When a neutral As atom on N's site in H-covered GaN(0001) (H on three top atoms in four, 1.05 nm² cell) is calculated with ωB97M-V//r2SCAN+rVV10 (remark: r2SCAN+rVV10 missed its lab check), the energy change on moving the atom from the sixth layer to the second layer is -1.70 eV. When thermal ALD of MoSi2 on Si-terminated hexagonal MoSi2(10-11) from MoCl4, then Si2Cl6, then H2 (doses: 10 Pa for 2 s then 100 Pa for 10 s then 100 Pa for 10 s, with 5 s purges) is calculated with a mean-field microkinetic model on optB88-vdW//rev-vdW-DF2 (worse than guessing on published processes) (remark: this model missed its lab check; some by-products' volatility is assumed; saturation is unsure, as dense layers rebuild the surface; no growth of MoSi2; that may be false, as this functional puts deposition too far uphill), the net number of Mo atoms deposited per unit area per cycle at 100 °C is 0.00 atoms/nm² and the net number of Si atoms deposited per unit area per cycle at 100 °C is 0.00 atoms/nm². We ran HSE06 on a defect pair of tungsten on the hafnium site and lutetium on the hafnium site in baddeleyite-type hafnium oxide (lowest formation energy configuration for each q) (remark: not checked against measurements) and found that its ΔV_rel (q = -1, EF = EV) is 2.6 Å³ and its ΔV_rel (q = -1, EF = EC) is 2.5 Å³. We ran PBEsol ΔSCF on r2SCAN+rVV10 geometries on a surface N atom (bonded to 3 Si, and to Zr of the adsorbate; 0.3 Å below the adsorbate-free surface's top heavy atom) beside reacted ZrCl4 (split into Cl2Zr (on N and Si) and 2 × Cl (on Si)) on clean β-Si3N4(10-10) surface (surface concentration Γ = 0.76 nm⁻²) (remark: its lab check passed, but had no case like this; other products may be lower) and found that its N 1s core-level binding energy (CLBE, from the surface's pre-adsorption vacuum level, aligned to one measured peak) is 404.52 eV and its N 1s relative binding energy (substrate line set to zero) is 0.86 eV. We ran PBEsol ΔSCF on r2SCAN+rVV10 geometries on a C atom (bonded to O and Mo, and to 2 Cu of the surface; one of 2 alike) of intact adsorbed Mo(CO)6 on bare Cu(100) (coverage 0.99 per nm²) (remark: its lab check passed, but had no case like this; at best metastable, as a reacted form is lower) and found that its binding energy of the C 1s photoemission line (zero at the Fermi level, calibrated using one measured line) is 285.56 eV. We ran PBE0-D3(BJ)/SMD//B3LYP-D4 on the wet-etch step in which aqueous F⁻ breaks the Mo-O bond of the MoO3 cluster model MoO2(OH)-OMoO2OH (plus 6 explicit H2O, etchant conc. 1 M, route beginning with attachment of the incoming group to the metal) (remark: this method missed its lab check; includes the metal's uptake of water; the metal may hold too few waters; forms with a further bridge, which can be much lower, were left out) and found that its ΔGRC relative to isolated reactants (T = 25 °C) is -40.1 kJ mol⁻¹, its G_rel of the Mo–F bond-forming, H-transfer transition state TS1 (25 °C, zero at separated reactants) is -30.5 kJ mol⁻¹, its ΔG(separated reactants → intermediate) at 25 °C, with the bond still intact and a new ligand other than water on the metal is -62.4 kJ mol⁻¹ and its ΔG of the product complex vs. separated reactants (25 °C) is -32.1 kJ mol⁻¹. When the reaction Ti(CH3)2Cp2* → Ti(CH3)Cp2* + CH3* on Si-terminated C54-TiSi2(111) precovered with 2.8 (Cp) per nm² (in-plane cell area 1.82 nm²) is calculated with harmonic transition-state theory on RPBE//rev-vdW-DF2 (remark: any barrier to entering the layer is left out; no saddle, and the path may rise further; may be too fast, as any rise to the separated fragments isn't counted), the base-10 logarithm of the reaction probability per incident gas molecule at 300 °C, if not blocked by the layer is -14.7. When the ligand transfer F* + CH3OH → OCH3* + HF, which hands OCH3 to a top Si atom (originally bonded to 3 O and 1 F) on crystalline SiO2 in the α-cristobalite form, (101) face, with 4.9 F atoms/nm² (surface area of 1.63 nm² per cell) is calculated with transition-state theory on HSE06-D3(BJ)//r2SCAN+rVV10 (remark: r2SCAN+rVV10 missed its lab check on barriers), the log10 of the pseudo-first-order rate constant in s⁻¹ per free site, from the gas at 1 Torr and 150 °C is -8.8, the log10 of the pseudo-first-order rate constant in s⁻¹ per free site, from the gas at 1 Torr and 250 °C is -6.9, the log10 of the pseudo-first-order rate constant in s⁻¹ per free site, from the gas at 1 Torr and 350 °C is -5.6, the common logarithm of the elementary-step rate constant in s⁻¹ at 150 °C, referenced to the adsorbed state is -1.9, the common logarithm of the elementary-step rate constant in s⁻¹ at 250 °C, referenced to the adsorbed state is 0.7 and the common logarithm of the elementary-step rate constant in s⁻¹ at 350 °C, referenced to the adsorbed state is 2.4. We ran RPBE on rescaled r2SCAN geometries on an unsupported (100) film with a thickness of 1.22 nm, made of PtAl in P2_13, #198 (thickness: 10 atomic layers, both terminations: Al/Pt, cut 0.92 Å above the next Al/Pt layer, top-face adsorbate: N (ordered, 4.2 atoms/nm²), T: 300 K, current: in-plane <100> axis of lower conductance) (remark: not checked against measurements) and found that its ballistic conductance normalised to width is 3.46 G₀/nm, its ballistic Landauer conductance per cross-sectional area G/A is 0.217 ×10¹⁵ S/m², its ballistic conductance per area normalized to the bulk value is 0.935, its bulk-normalized conductivity (CRTA, same τ as bulk) is 0.738 and its fraction of the adsorbate-free film's ballistic conductance along the same lattice direction is 0.677. When interstitial F in amorphous Ga-Zn oxide (Ga:Zn = 1:1) (at a site where it rests at charge -1 as a fluoride ion, with F bonded to Zn at 2.01 Å, Zn at 2.03 Å, Zn at 2.43 Å, Fermi level at the conduction band minimum, against ½F2) is calculated with HSE06 (remark: a learned potential made the glass; not checked against measurements; one site in one model; includes a lasting rearrangement of the glass), the ΔEf (charge -1) is -4.21 eV. When the aqueous cleavage of the Si-O bond of Si-OH at a corner of the cube Si8O12, whose other corners bear H (a cluster model of SiO2) by HF (with 3 extra explicit water molecules and 1 M etchant, via an associative route) is calculated with r2SCAN-D4/SMD//B3LYP-D4 (remark: this method missed its lab check; the change with temperature is unreliable), the per-bond log10 TST rate (rate in s⁻¹) for 1 M etchant at T = 80 °C is 3.4. When Co(CH3C(O)CC(CH3)O) adsorbed on Co/Si-terminated CoSi2(110) is calculated with optB88-vdW//rev-vdW-DF2 (remark: the same calculation in rev-vdW-DF2 missed its lab check), the formation energy taking Co(s), CH4(g), H2O(g) and H2(g) as the reference states is 3.30 eV.